Computed values

hybrid DFT (HSE06) gives substitutional Cu on an Ga site with added H near the amorphous SiO2/amorphous InGaZnO4 interface (2.8 Å into the amorphous InGaZnO4 from interface 1) (remark: one site in one model; a metastable level; the glass itself may hold the carrier; not checked against measurements) an Et − Ev (+1/0), a-InGaZnO4 of 0.71 eV.